Calculated properties

formula & space group & case & method & remark & result \\
\hline
B2 AgSc & - & - & RPBE & not checked against measurements & electron-phonon interaction constant lambda 0.314; transport electron-phonon coupling constant λtr 0.367; ωln (log-averaged phonon frequency) 11.1 meV \\
Pt + Pt system (two neutral atoms in free space) & - & lowest electronic state found, relative to the separate atoms & scalar-relativistic r2SCAN & not checked against measurements; lacks spin-orbit coupling, which matters here & interaction energy ΔE_int at 1.2 Å 126.6 eV; interaction energy ΔE_int at 1.3 Å 79.65 eV; interaction energy ΔE_int at 1.4 Å 48.55 eV; interaction energy ΔE_int at 1.5 Å 28.78 eV; interaction energy ΔE_int at 1.6 Å 16.14 eV; interaction energy ΔE_int at 1.8 Å 2.987 eV \\
α-cristobalite SiO2(101) with 4.9 Q³ silanols/nm² & - & C atom (in C8H11O2Si; bonded to 2 C and Si) of the adsorbed product of the step O-H* + SiPh(OMe)3 → O-SiPh(OMe)2* + MeOH, coverage 0.61 per nm² & r2SCAN ΔSCF on r2SCAN+rVV10 geometries & not checked against measurements; the product may have lower forms & core-level C 1s binding-energy shift (relative to C bonded to 2 C and Si in gaseous SiPh(OMe)3) 0.30 eV; initial-state part of the C 1s shift (relative to C bonded to 2 C and Si in gaseous SiPh(OMe)3) 0.84 eV; final-state (screening) part of the C 1s shift (relative to C bonded to 2 C and Si in gaseous SiPh(OMe)3) -0.54 eV \\
pristine Cu(111) & - & reaction HfI4 → HfI3* + I* at a full inhibitor layer of butanethiol (bound by BuSH → C4H9S* + ½ H2; 6.1 per nm²), less one molecule per cell,, 1.48 nm² cell & r2SCAN+rVV10 & not checked against measurements; includes a rearrangement of the surface; the inhibitors move aside, over an unknown barrier; the top may be a constrained point on the way into the layer & apparent barrier (transition state vs. separated reactants) 0.34 eV; ΔETS, inhibited minus uninhibited surface, each at its best site 2.97 eV \\
exit-channel complex of the gas-phase GaF3 + Al(CH3)2Cl → GaClF2 + Al(CH3)2F ligand exchange & - & singlet & PBE0-D3(BJ)//ωB97X-D3(BJ) & not checked against measurements & ΔH(298 K) relative to separated reactants -230.7 kJ mol⁻¹ \\
OH overlayer on CoSi(100) with both Co and Si exposed & - & 1.17 nm² cell & RPBE//rev-vdW-DF2 & not checked against measurements; the surface itself rearranges; at best metastable in rev-vdW-DF2 & average formation energy per adsorbate at a coverage of 11.9 nm⁻², relative to gas-phase H2O and H2 -0.12 eV; average formation energy per adsorbate at a coverage of 15.4 nm⁻², relative to gas-phase H2O and H2 0.23 eV \\
pristine W(110) & - & reaction [C5H14NSi]* + HfCl4 → Cl* + [C5H14NSi]HfCl3* at a full inhibitor layer of (dimethylamino)trimethylsilane (bound by SiMe3(NMe2) → SiC5H14N* + ½ H2; 2.0 per nm²), 1.48 nm² cell, gas at 10 Pa & transition-state theory on r2SCAN+rVV10 & not checked against measurements; from a constrained structure, not a true saddle; the top may be a constrained point on the way into the layer; with estimated vibrations & log10 of the net rate per site in s⁻¹ at 150 °C, ignoring competing reactions -3.1; log10 of the net rate per site in s⁻¹ at 250 °C, ignoring competing reactions -2.6; log10 of the net rate per site in s⁻¹ at 350 °C, ignoring competing reactions -2.3 \\
the reaction Sc(CH3NC(CH3)NCH2)* → Sc* + CH3NC(CH3)NCH2* on Al/Sc-terminated Al3Sc(111) precovered with 12.1 N per nm² & - & 1.16 nm² cell & harmonic transition-state theory on RPBE//rev-vdW-DF2 & the surface itself rearranges; the layer rearranges into a lower form than its reference; the layer has a lower arrangement that the search missed; counts from the reactant's rearranged layer; the top may be too high, as its layer is in a higher form than the reactant's; may include a further rebuilding of the surface; only an estimate, as no saddle converged & log₁₀ of the forward rate constant kf (s⁻¹) at 200 °C -6.2; log₁₀ of the forward rate constant kf (s⁻¹) at 300 °C -2.8; log₁₀ of the forward rate constant kf (s⁻¹) at 400 °C -0.4 \\
rutile MgF2 & P42/mnm, no. 136 & As_F center & DFT-r2SCAN & a lower state may be missing; the spin is unsure & N_unpaired (q = +4) 0.0 \\
beta-Si3N4 & - & Ge_Si-H_i associate, charge +1, atom: Ge with 4 N at 1.79 to 1.92 Å, part of the defect & PBEsol ΔSCF on r2SCAN geometries & such values missed their lab check & Ge 2p core-level binding energy shift relative to substitutional Ge on the Si site in charge state 0 0.86 eV \\
gaseous Pt(NH2NH)(MeCp)(CH3)2 & - & - & ωB97X-D3(BJ) & - & electric dipole moment 2.51 D \\
CH3C(CH3)NH on Si-terminated Mo3Si(110) & - & - & r2SCAN+rVV10//rev-vdW-DF2 & the same calculation in rev-vdW-DF2 missed its lab check on binding energies & harmonic Gibbs free energy of adsorption at 10 Pa and 200 °C 0.01 eV; harmonic Gibbs free energy of adsorption at 10 Pa and 300 °C 0.30 eV; harmonic Gibbs free energy of adsorption at 10 Pa and 400 °C 0.59 eV \\